{"formula": "B1 KH", "case": "on the r2SCAN structure", "xc": "diffusion Monte Carlo", "atomization energy per atom [eV/atom]": 1.91, "experiment": "cohesive energy = 1.89 eV per atom"}